First-principles data

With r²SCAN+U, we obtain for NiMnCr2O6 [R3, No. 146] a K0 of 223 GPa. Calculations on (SF3)(BF4) [P213] with r²SCAN+rVV10 yield a crystal density of 1.74 g cm⁻³, an energy relative to competing phases of 35 meV atom⁻¹ and a cohesive energy of 4.05 eV per atom. With r²SCAN, we obtain for CaTl2 [P63/mmc] a K0 of 37 GPa. Calculations on Tl2SeO3 (thallium selenite) [P-3m1, No. 164] with r²SCAN+rVV10 yield a total magnetic moment per atom of 0.00 μB per atom. With r²SCAN+rVV10, we obtain for ScTe3 [Cmcm] a formation enthalpy of -0.81 eV per atom. With HSEsol, we obtain for BiScO3 (bismuth scandate) [R3c, No. 161] a calculated direct gap Eg^dir of 4.36 eV, a crystal density of 7.47 g cm⁻³ and an energy relative to competing phases of 30 meV atom⁻¹. Calculations on LiCuIn2Te4 [I-42m, No. 121] with DD-r²SCANH with spin-orbit coupling yield a calculated energy band gap of 1.07 eV. Calculations on the (1 -1 1) surface plane of Rb4Hf4Ge3O16 [P1, No. 1] with r²SCAN yield a surface energy per unit area of 0.65 J/m². With r²SCAN, from the Fermi surface, we obtain for Cu4Zn3Al [R-3m, No. 166] an average Drude plasma frequency of 8.88 eV. With r²SCAN, we obtain for Rb6Cr7Te10 [Amm2] a K0 of 16 GPa. Calculations on InPa3N6 [Cmc2_1, No. 36] with r²SCANh yield a calculated direct gap Eg^dir of 2.76 eV, a calculated band gap including spin-orbit coupling of 2.42 eV, a crystal density of 10.31 g cm⁻³ and an energy relative to competing phases of 43 meV atom⁻¹. With r²SCAN+rVV10, we obtain for Hg2CdZnSe4 [I-4, No. 82] a K0 of 57 GPa. Calculations on TiTa5W5B2 [Amm2, No. 38] with r²SCAN yield a shear modulus of 102 GPa and a modulus of elasticity in tension of 270 GPa. With AMSET without the carriers' screening of phonons (r²SCAN's bands fitted to HSE06's, with spin-orbit coupling), we obtain for Tl2In2Ga2Te9 [P-4] (temperature: 600, bands: hse06, carriers: electrons, doping: 19) an n-type Seebeck coefficient S (10¹⁹ cm⁻³, 600 K, AMSET) of -295 μV/K, an n-type PF_max at 600 K calculated with AMSET of 11.1 μW/(cm K²), an n-type PF_max at 600 K (AMSET, best axis) of 11.5 μW/(cm K²), an AMSET peak σS² along the most favourable axis divided by σS² along the least favourable axis at equal n-type doping and 600 K of 1.1 and a ZT at optimal n-type doping (T = 600 K, assumed κL) of 0.47. With r²SCAN, we obtain for BeZn2SiAsPSe2 [Pmm2, No. 25] a formation enthalpy of -0.57 eV per atom. Calculations on Fr4Pd [Cmcm, No. 63] with r²SCAN+rVV10 yield a crystal density of 4.31 g cm⁻³, an energy relative to competing phases of 61 meV atom⁻¹ and a density of states at the Fermi level of 0.74 per eV per atom. With HSE06+D3, we obtain for ThSeS [F-43m, No. 216] a volume of 25.4 Å3/atom. Calculations on AuAlGeTe4 [I-4, No. 82] with HSE06+D3 yield a volume of 29.4 Å3/atom. Calculations on Ba2Mg2TiP4 [P4_2/mcm, No. 132] with TASK yield a calculated Eg^dir − Eg (TASK) of 0.52 eV. With r²SCAN, we obtain for FeCo4Ni [P4/mmm, No. 123] a volume of 11.0 Å3/atom. Calculations on the (1 0 0) surface plane of TmAsS [Pnma, No. 62] with r²SCAN+rVV10 yield a surface energy per unit area of 0.81 J/m². Calculations on chalcopyrite BeSiN2 [I-42d] with r²SCAN yield a total magnetic moment per atom of 0.00 μB per atom. Calculations on MnTiSe2 [P-6m2, No. 187] with r²SCAN yield a crystal density of 5.80 g cm⁻³, an energy relative to competing phases of 144 meV atom⁻¹, a cohesive energy of 4.21 eV per atom and a density of states at the Fermi level of 0.16 per eV per atom. With r²SCAN, we obtain for YPd2B2C [I4/mmm] a shear modulus of 66 GPa and a modulus of elasticity in tension of 177 GPa.